tetragonal CaGeAs [P4/nmm, No. 129] was studied in r2SCAN+rVV10, with faces that a learned potential relaxed and DFT didn't, where its formation energy of a 5 nm particle, from slabs that a learned potential relaxed and DFT didn't equals -0.659 eV per atom.
Within r2SCAN, with faces that a learned potential relaxed and DFT didn't, MgTiGaB3 [P-3m1] is found to have a formation energy of a 5 nm particle, from slabs that a learned potential relaxed and DFT didn't of -0.423 eV per atom.
Within r2SCAN+rVV10, with faces that a learned potential relaxed and DFT didn't, hexagonal CsHf12Ga3C6Bi6 [P-62m, No. 189] is found to have a formation energy of a 5 nm particle, from slabs that a learned potential relaxed and DFT didn't of -0.604 eV per atom.
cubic NaLa2Sb3O11 [Pn-3, No. 201] was studied in r2SCAN, with faces that a learned potential relaxed and DFT didn't, where its formation energy of a 5 nm particle, from slabs that a learned potential relaxed and DFT didn't equals -2.154 eV per atom.
cubic La3NdSi4O5N6 [P2_13, No. 198] was studied in r2SCAN, with faces that a learned potential relaxed and DFT didn't, where its formation energy of a 5 nm particle, from slabs that a learned potential relaxed and DFT didn't equals -2.190 eV per atom.
trigonal BaRu2O6 [P-31m, No. 162] was studied in r2SCAN, with faces that a learned potential relaxed and DFT didn't, where its formation energy of a 5 nm particle, from slabs that a learned potential relaxed and DFT didn't equals -1.582 eV per atom.
Within BEEF-vdW, with faces that a learned potential relaxed and DFT didn't, cubic K3BiO3 [I-43m, No. 217] is found to have a formation energy of a 5 nm particle, from slabs that a learned potential relaxed and DFT didn't of -1.391 eV per atom.
RuB [P-6m2] (face: (0 0 1)) was studied in PBEsol, with faces that a learned potential relaxed and DFT didn't, where its formation energy of a 5 nm particle, from slabs that a learned potential relaxed and DFT didn't equals -0.088 eV per atom.
Within r2SCAN, with faces that a learned potential relaxed and DFT didn't, orthorhombic Y3Ni2C4I [Amm2, No. 38] is found to have a formation energy of a 5 nm particle, from slabs that a learned potential relaxed and DFT didn't of -0.408 eV per atom.
Within PBEsol, with faces that a learned potential relaxed and DFT didn't, tetragonal Ba2NdAg2 [P4/mbm, No. 127] (face: (0 0 1)) is found to have a formation energy of a 5 nm particle, from slabs that a learned potential relaxed and DFT didn't of 0.067 eV per atom.
Within r2SCAN+rVV10, with faces that a learned potential relaxed and DFT didn't, orthorhombic Be15Se17 [Cmm2, No. 35] is found to have a formation energy of a 5 nm particle, from slabs that a learned potential relaxed and DFT didn't of -0.769 eV per atom.
monoclinic MnTi3O8 [C2/m, No. 12] was studied in r2SCAN+U, with faces that a learned potential relaxed and DFT didn't, where its formation energy of a 5 nm particle, from slabs that a learned potential relaxed and DFT didn't equals -2.798 eV per atom.